According to r²SCAN, orthorhombic rubidium gold selenide (RbAuSe) (Cmcm) has an E_form of -0.86 eV atom⁻¹.